Simulation summary

## F on O's site in amorphous In-Ga-Zn oxide (In:Ga:Zn = 1:2:1), at an O site originally bonded to Ga at 1.95 Å, Ga at 1.98 Å, Zn at 2.03 Å, In at 2.16 Å
HSE06 (relaxed in HSE06) results
remark: a learned potential made the glass; not checked against measurements; one site in one model; one of its charges may have a lower form; the ion has left its site, so it's more like an interstitial near a neutral vacancy
(1+/1−) transition level below the conduction band: -0.78 eV

## hexagonal gallium nitride, iron-boron pair (FeGa–BGa), M$_{tot}$ = 5 μ_B at q = 0, M$_{tot}$ = 4 μ_B at q = -1
DD-r2SCAN results
remark: such values missed their lab check
PL band width W(0 K) for hole capture by the -1 state: 0.46 eV

## the gas-phase reaction Hf(CH3)2Cp2 + cyclo[OSiH2OSiH2OSiH2OSiH2] → Hf(OSiH2OSiH2OSiH2OSiH2(cyclo[CHCHCHCHCH]))(CH3)2Cp, second reactant: a molecular model of a siloxane ring of four Si; surface modeled: silica
r2SCAN-D4//ωB97X-D3(BJ) results
remark: not checked against measurements
reaction enthalpy ΔH$_r$ (298 K): 59.2 kJ mol⁻¹

## amorphous InGaZnO_x (In/Ga/Zn molar ratio 10/1/1), In atom (bonded to 6 O at 2.12 to 2.27 Å), quenched structure 7, no defects
HSE06 on r2SCAN geometries results
remark: such values missed their lab check, which had only other elements; a learned potential made the glass
¹¹⁵In C_Q: -177 MHz

## SiH$_3$I adsorbed on the Si-terminated Mo$_5$Si$_3$(110) surface
rev-vdW-DF2 results
remark: some starts fell apart, so it may be short-lived
shortest Si–Mo bond length between adsorbate and surface: 2.53 angstrom
shortest H–Mo bond length between adsorbate and surface: 1.79 angstrom
max. Si-H bond length (adsorbate): 1.72 angstrom
silicon–iodine bond length in the adsorbate: 2.50 angstrom

## c-silicon, platinum-aluminum pair (PtSi–AlSi), M$_{tot}$ = 0 μ_B at q = +1, M$_{tot}$ = 1 μ_B at q = 0
HSE06 + one-dimensional multiphonon theory results
remark: such values missed their lab check badly, and real capture can be far faster
hole capture cross section by direct multiphonon emission at 300 K for the defect in charge state 0: 2.1e-15 cm²
hole capture cross section by direct multiphonon emission at 150 K for the defect in charge state 0: 2.3e-16 cm²
hole capture cross section by direct multiphonon emission at 450 K for the defect in charge state 0: 5.1e-15 cm²
direct multiphonon hole capture coefficient at 300 K for the defect in charge state 0: 3.2e-08 cm³/s
E$_a$(σ$_p$) near 300 K, q = 0 before capture: 0.07 eV

## α-cristobalite SiO$_2$(101) slab with single (Q3) silanols at a coverage of 4.9 nm⁻², C atom (in C7H9MgO3; bonded to H, 2 C and Mg) of the adsorbed product of the step O-Mg(EtCp)* + O3 → O-Mg(EtCpO3)* (earlier: Mg(EtCp)2 binds at O-H and loses EtCp as EtCpH), surface concentration Γ = 0.61 nm⁻²
HSE06 ΔSCF on r2SCAN+rVV10 geometries results
remark: not checked against measurements; the product may have lower forms
core-level C 1s binding-energy shift (relative to C bonded to H, 2 C and Mg in gaseous Mg(EtCp)2, C-C 1.42 Å, C-Mg 2.32 Å): -0.95 eV

## HBr adsorbed on hydroxylated MgO(111), with 13.1 bridging OH per nm², coverage 1.09 per nm², reacted: split into Br (unbound) and H (on O), 1 Br-H bond opened
HSE06-D3//r2SCAN+rVV10 results
remark: not checked against measurements; other products may be lower
adsorption energy of the reacted state relative to the gas-phase molecule (negative if exothermic): -1.43 eV

## amorphous Ga-Zn oxide (Ga:Zn = 1:5), O atom (bonded to 4 Zn; 2.98 Å from the defect) at interstitial H (charge -1; as H on metal; nearest metals Zn at 1.6 Å, Zn at 1.7 Å, Zn at 3.1 Å, Zn at 3.5 Å and Ga at 3.5 Å)
LAK on r2SCAN geometries results
remark: such values missed their lab check; a learned potential made the glass; usually not the lowest form at this charge; includes a lasting rearrangement of the glass
oxygen-17 quadrupolar coupling C_Q: -1.97 MHz

## HZO (space group #7), scandium atom occupying a hafnium lattice site (ScHf), polar orthorhombic phase, Hf and Zr in alternate (001) planes, charge 0, spin 1/2, about C1 symmetry, nucleus: O with 2 Zr at 2.11 to 2.22 Å, 1 Hf at 2.12 Å and 1 Sc at 2.32 Å, 2.77 Å from the atom with the most spin
hybrid DFT (HSE06) results
remark: a lower, rearranged state exists
¹⁷O isotropic hyperfine coupling constant: -4.42 MHz
anisotropic ¹⁷O hyperfine coupling constant b (A∥ = a + 2b): -4.09 MHz
electric quadrupole interaction constant eQV_zz/h of O-17: -1.46 MHz
EFG asymmetry parameter η: 0.32
site spin magnetisation (Voronoi-cell integration): 0.021 electrons
net s-electron spin within the atom's projector augmented-wave sphere: 0.001 electrons

## the aqueous cleavage of the Si-O bond of Si(OSiH3)F2-OSiH3 (a cluster model of SiO2) by acid hydrolysis with H3O⁺, 1 further explicit water, etchant at 1 mol/L, associative path
ωB97M-V/SMD//B3LYP-D4 results
remark: this method missed its lab check; the change with temperature is unreliable; with so few waters the barrier may be far off
Gibbs energy of activation at 80 °C taken as the largest increase from the reactants or any preceding minimum: 115.2 kJ mol⁻¹
common logarithm of the transition-state theory (TST) rate per bond per second in 1 molar etchant at 80 °C: -4.2
Gibbs energy of activation at 160 °C taken as the largest increase from the reactants or any preceding minimum: 129.2 kJ mol⁻¹
common logarithm of the transition-state theory (TST) rate per bond per second in 1 molar etchant at 160 °C: -2.6

## reaction Zr(CH3CH(CH2)CH3)CpCl2* + H* → ZrCpCl2* + CH3CH(CH3)CH3* on Al-terminated D023-ZrAl3(110)
RPBE//rev-vdW-DF2 results
remark: this method puts whole depositions too far uphill
surface reaction energy ΔE, each adsorbate in its own cell: -1.63 eV

## amorphous In-Ga-Zn oxide (In:Ga:Zn = 2:3:1), O vacancy with one H 3.3 Å away (charge 0; as H on metal; the missing O was bonded to 2 In, 1 Ga and 1 Zn; the metals nearest to the vacant site are In at 1.9 Å, In at 2.0 Å, In at 2.6 Å, In at 2.8 Å and Ga at 3.4 Å)
DFT (r2SCAN) results
remark: not checked against measurements; a learned potential made the glass; this form is never the stable one in HSE06
standard deviation of the full EPR spectrum due to In, Ga and H hyperfine splittings: 223.6 mT
overall ESR hyperfine broadening from In, Ga and H nuclei (standard deviation σ, single dominant nucleus excluded): 84.9 mT
spin participation number divided by the number of atoms in the cell (N ≈ 170): 0.055

## m-zirconia, niobium-germanium pair (NbZr–GeZr), charge 0, spin 1/2, about C1 symmetry, nucleus: O with 1 Ge at 1.84 Å and 2 Zr at 2.07 to 2.17 Å, 1.84 Å from the atom with the most spin
hybrid DFT (HSE06) results
remark: this charge is never the stable one
¹⁷O isotropic hyperfine coupling constant: -52.2 MHz
anisotropic ¹⁷O hyperfine coupling constant b (A∥ = a + 2b): -13.7 MHz
electric quadrupole interaction constant eQV_zz/h of O-17: -3.94 MHz
EFG asymmetry parameter η: 0.36
site spin magnetisation (Voronoi-cell integration): 0.080 electrons
net s-electron spin within the atom's projector augmented-wave sphere: 0.006 electrons

## interstitial Cl in amorphous In-Ga-Zn oxide (In:Ga:Zn = 5:1:6), charge -1, as a chloride ion, with Cl bonded to Zn at 2.45 Å, Zn at 2.53 Å, In at 2.63 Å, In at 2.75 Å
DFT (r2SCAN) results
remark: a learned potential made the glass
highest harmonic frequency from a partial Hessian of the defect atoms only: 258 cm-1
net Bader charge of that chlorine atom: -0.68 e

## Ru(acac)2(CO)$_2$* → Ru(CH$_3$C(O)CHC(CH$_2$)O)(acac)(CO)$_2$* + H* on Ru(10$\bar{1}$5) with 4.1 CH$_3$ nm⁻² preadsorbed, 1.69 nm² cell, acac: acetylacetonate
rev-vdW-DF2 results
remark: this method missed its lab check on clean surfaces' barriers
activation barrier relative to the adsorbed reactant: 0.76 eV